Calculated properties

crystal & space group & system & method & remark & result \\
\hline
InGaZnO₄ (amorphous) & - & O atom (bonded to 2 In and 2 Zn; 3.18 Å from the defect) at an O vacancy (charge 0; the missing O was bonded to 1 In, 1 Ga and 2 Zn; nearest metals Ga at 1.5 Å, Zn at 1.7 Å, In at 2.3 Å, Zn at 2.6 Å and Zn at 3.3 Å) & LAK on r2SCAN geometries & such values missed their lab check; a learned potential made the glass; the sign means little, as η is near 1 & oxygen-17 quadrupolar coupling C_Q -1.94 MHz \\
wurtzite AlN & P63mc & N on Al's site, charge -1, spin 1/2, about Cs symmetry, nucleus: Al with 4 N at 1.85 to 1.92 Å, 2.98 Å from the atom with the most spin, mean of 2 alike & DD-PBE0 on HSE06 geometries & - & aluminum-27 nuclear quadrupole coupling eQV_zz/h 5.91 MHz; Voronoi atomic spin population ρ 0.005 electrons \\
O vacancy near the a-Al₂O₃/c-In₂O₃(001) (bixbyite) interface & - & 2.4 Å into the bixbyite In2O3 from interface 1, total charge 0, reaction: the O vacancy + H2 → 2 H on its cations & RPBE + transition-state theory with a kT/h prefactor & one path at one site in one model; the products have a lower arrangement; not checked against measurements & base-10 logarithm of the reverse rate constant (s⁻¹) including zero-point energy at 125 °C -1.1; base-10 logarithm of the reverse rate constant (s⁻¹) including zero-point energy at 400 °C 4.9 \\
the reaction Ir(MeCp)(chd)(g) + 15/2 H2(g) → Ir(s) + C6H6(g) + 6 CH4(g) & - & chd: 1,3-cyclohexadiene & optB88-vdW//rev-vdW-DF2 & this method missed its lab check, putting depositions too far uphill & E_elec(products) − E_elec(reactants) -7.31 eV; Δ_rG at 200 °C, p_i = 1 bar for every gas -5.86 eV; Δ_rG at 300 °C, p_i = 1 bar for every gas -5.77 eV; Δ_rG at 400 °C, p_i = 1 bar for every gas -5.66 eV \\
Si₂N₂O & Cmc2₁ & (C_N–V_O) defect complex, charge +2, spin 1/2, about C1 symmetry, nucleus: Si with 1 O at 1.61 Å, 2 N at 1.70 to 1.75 Å and 1 C at 1.80 Å, 1.8 Å from the atom with the most spin & HSE06 & the isotropic part lacks core polarization & ²⁹Si isotropic hyperfine coupling constant 34.8 MHz; b(²⁹Si) (A∥ = a + 2b) -1.37 MHz \\
amorphous In-Ga oxide (In:Ga = 1:2) & - & O atom (of a hydroxyl; neighbours Ga at 1.97 Å (which has 5 O), Ga at 1.99 Å (6 O); H at 0.970 Å; 0.97 Å from the defect) at interstitial H (charge +1; as a hydroxyl; nearest metals Ga at 2.5 Å, Ga at 2.5 Å, Ga at 2.7 Å, Ga at 3.3 Å and Ga at 3.5 Å) & HSE06 on r2SCAN geometries & such values missed their lab check; a learned potential made the glass & oxygen-17 quadrupolar coupling C_Q -6.17 MHz; EFG asymmetry parameter η 0.41 \\
Cu(cyclo[CCHCHCHCH])(P(CH3)3) adsorbed on Cu(111) & - & - & RPBE//rev-vdW-DF2 & the same calculation in rev-vdW-DF2 missed its lab check & formation energy ΔE_f with respect to solid copper and gaseous CH₄, PH₃ and H₂ 9.00 eV \\
gaseous SnH3(NMe2)⁻ & - & doublet, anion of: (dimethylamido)trihydridotin & ωB97X-D3(BJ) & the ion is at best metastable & maximum integrated Hirshfeld spin density on one terminal H atom directly bound to the central Sn 0.18; NMe2 Hirshfeld spin population 0.28 \\
adsorbed HfCl₄ on clean anatase-TiO₂(101) & - & coverage 0.86 per nm², intact & r2SCAN+rVV10 & - & total Bader charge summed over the adsorbate atoms, net of nuclear charge 0.07 e; shift in the local vacuum level above the surface upon adsorption 0.94 eV \\
ZB GaAs & - & Sb_Ga, charge +1, 1 unpaired electron, no free-carrier scattering, 1e20 defects/cm³ & PBEsol (partly with r2SCAN force constants) + T-matrix and Boltzmann transport & the same calculation in r2SCAN missed its lab check on dopants that give free carriers; the defect's scattering is probably a little low; leaves out scattering by the defect's spin or reorientation; from a small supercell, whose images affect the defect strongly & thermal conductivity (lattice part, 200 K) 25.7 W/mK; thermal conductivity (lattice part, 400 K) 14.6 W/mK; thermal conductivity (lattice part, 600 K) 10.2 W/mK \\
amorphous In2O3 & - & O atom (bonded to 3 In at 2.08 to 2.21 Å), defect-free, quenched sample 2 & r²SCAN & such values missed their lab check; a learned potential made the glass & oxygen-17 quadrupolar coupling C_Q 5.67 MHz; EFG asymmetry parameter η 0.45 \\
C₂H₆ adsorbed on the Si-terminated (101̄1) surface of hexagonal MoSi₂ & - & - & r2SCAN+rVV10//rev-vdW-DF2 & the same calculation in rev-vdW-DF2 missed its lab check & ΔE_ads (negative for stable adsorption) -0.25 eV; formation energy referenced to gas-phase CH₄ and H₂ 0.55 eV \\